ωB97M-V/SMD//B3LYP-D4 gives aqueous Si-N bond scission in Si(NH₂)₃-NHSi(OH)₃ (a cluster representing silicon nitride) by HF in the presence of H₃O⁺ (microsolvated by 3 additional H2O, c(preassociated etchant) = 1 mol/L, associative path) (remark: this method missed its lab check; probably overstates the barrier, as another protonated group would leave first; another path, with a much lower barrier, may be taken instead; ωB97M-V's Si-N barriers are far below those from measured etch rates) a ΔG‡ at 25 °C (maximum rise in G from the reactants or any prior minimum) of 73.5 kJ mol⁻¹ and a common logarithm of the transition-state theory (TST) rate per bond per second with 1 molar pre-associated etchant at 25 °C of -0.1. r2SCAN-D4/SMD//B3LYP-D4 predicts that H₃PO₄-mediated Si–O bond hydrolysis in Si(OSiH₃)₃–OH (SiO₂ cluster model) in water (associative attack at 1 molar etchant, with 3 more water molecules included explicitly) (remark: this method missed its lab check) has a ΔG‡ at 25 °C (maximum rise in G from the reactants or any prior minimum) of 66.5 kJ mol⁻¹ and a common logarithm of the transition-state theory (TST) rate per bond per second in 1 molar etchant at 25 °C of 1.1. PBE0-D3(BJ)/SMD//B3LYP-D4 predicts that the aqueous cleavage of the Si-O bond of SiF-O at a corner of the cage Si4O6, whose other corners bear H (a cluster model of SiO2) by HF with H3O⁺ (microsolvated by 3 additional H2O, c(preassociated etchant) = 1 mol/L, associative path) (remark: this method missed its lab check) has a ΔG‡ at 25 °C (maximum rise in G from the reactants or any prior minimum) of 49.2 kJ mol⁻¹ and a common logarithm of the transition-state theory (TST) rate per bond per second with 1 molar pre-associated etchant at 25 °C of 4.2. PBE0-D3(BJ)/SMD//B3LYP-D4 predicts that H₃PO₄-mediated Si–O bond hydrolysis in Si(OH)F₂–OSi(OH)₃ (SiO₂ cluster model) in water (associative attack at 1 molar etchant, with 3 more water molecules included explicitly) (remark: this method missed its lab check) has a ΔG‡ at 25 °C (maximum rise in G from the reactants or any prior minimum) of 58.6 kJ mol⁻¹ and a common logarithm of the transition-state theory (TST) rate per bond per second in 1 molar etchant at 25 °C of 2.5. PBE0-D3(BJ)/SMD//B3LYP-D4 gives the H₂SO₄-assisted Si(NH₂)₃-NHSiH₃ + H2O reaction (aqueous Si–N cleavage, silicon nitride cluster model) (3 more waters included explicitly, 1 mol dm⁻³ etchant with its components already associated, proceeds associatively, not by the lowest path found) (remark: this method missed its lab check; rough, as a constrained structure stands in for a saddle; ωB97M-V's Si-N barriers are far below those from measured etch rates) a ΔG‡ at 25 °C (maximum rise in G from the reactants or any prior minimum) of 52.5 kJ mol⁻¹. ωB97M-V/SMD//B3LYP-D4 gives the aqueous oxidation of the Si-H bond of SiH-H on an edge of a ten-atom cage cut from silicon and capped with H, as on a (100) face (a cluster model of silicon) by peracetic acid (3 additional explicit water molecules, 1 M etchant, single-step oxidation, alternative to the lowest pathway found) (remark: this method missed its lab check; probably too high, as this functional overestimates saddles with a long O-O bond) a ΔG‡ at 25 °C (maximum rise in G from the reactants or any prior minimum) of 145.5 kJ mol⁻¹. PBE0-D3(BJ)/SMD//B3LYP-D4 gives the aqueous cleavage of the Si-Si bond of SiH(OH)2-SiH3 (a cluster model of silicon) by F⁻ (3 further explicit waters, etchant at 1 mol/L, an alternative to the lowest path found, associative path) (remark: this method missed its lab check) a ΔG‡ at 25 °C (maximum rise in G from the reactants or any prior minimum) of 46.0 kJ mol⁻¹. ωB97M-V/SMD//B3LYP-D4 predicts that the aqueous cleavage of the Ge-Si bond of GeH(OH)2-SiH3 (a cluster model of SiGe) by OH⁻ (3 further explicit waters, etchant at 1 mol/L, associative path) (remark: this method missed its lab check; ωB97M-V's barriers for Ge and SiGe are far above those from measured etch rates) has a ΔG‡ at 25 °C (maximum rise in G from the reactants or any prior minimum) of 79.2 kJ mol⁻¹, a common logarithm of the transition-state theory (TST) rate per bond per second in 1 molar etchant at 25 °C of -1.1 and a log k2 (Eyring, per bond, k2 in M⁻¹ s⁻¹, 25 °C, infinite dilution) of -1.1. r2SCAN-D4/SMD//B3LYP-D4 gives the aqueous cleavage of the Mo-O bond of MoO2(OH)-OMoO2OH (a cluster model of MoO3) by NH2OH (by its O) (3 further explicit waters, etchant at 1 mol/L, a path on which the metal first binds the new group) (remark: this method missed its lab check; rough, as its top isn't a saddle; the metal has fewer neighbors than in many solids, so may react far more easily than its film; the metal may hold too few waters; ωB97M-V's barriers on metals are below measured ones; forms with a further bridge, which can be much lower, were left out) a ΔG‡ at 25 °C (maximum rise in G from the reactants or any prior minimum) of 47.9 kJ mol⁻¹ and a common logarithm of the transition-state theory (TST) rate per bond per second in 1 molar etchant at 25 °C of 4.4. LC-ωPBE-D3(BJ)/SMD//B3LYP-D4 predicts that neutral In–O bond hydrolysis in In(OH)F(H₂O)–OIn(OH)₂(H₂O) (In₂O₃ cluster model) in water (3 extra explicit H2O, pure water, hydrolysis reaction) (remark: this method missed its lab check; the metal has fewer neighbors than in many solids, so may react far more easily than its film; the metal may hold too few waters; ωB97M-V's barriers on metals are below measured ones; forms with a further bridge, which can be much lower, were left out) has a ΔG‡ at 25 °C (maximum rise in G from the reactants or any prior minimum) of 46.7 kJ mol⁻¹ and a lg(k/s⁻¹) per bond from Eyring theory in pure H2O at 25 °C of 4.6. LC-ωPBE-D3(BJ)/SMD//B3LYP-D4 predicts that the aqueous cleavage of the Si-O bond of SiH(OSiH3)2-OSiH3 (a cluster model of hydrogen silsesquioxane) by acid hydrolysis with H3O⁺ (3 further explicit waters, etchant at 1 mol/L, an alternative to the lowest path found, associative path) (remark: this method missed its lab check; probably too high, as the hydronium must stay beside the bond) has a ΔG‡ at 25 °C (maximum rise in G from the reactants or any prior minimum) of 91.8 kJ mol⁻¹. PBE0-D3(BJ)/SMD//B3LYP-D4 gives the aqueous cleavage of the Si-C bond of Si(OH)3-CH=CH2 (a cluster model of a low-k film, as made or after a plasma) by HF2⁻ (associative attack at 1 molar etchant, with 3 more water molecules included explicitly) (remark: this method missed its lab check) a ΔG‡ at 25 °C (maximum rise in G from the reactants or any prior minimum) of 119.7 kJ mol⁻¹ and a common logarithm of the transition-state theory (TST) rate per bond per second in 1 molar etchant at 25 °C of -8.2.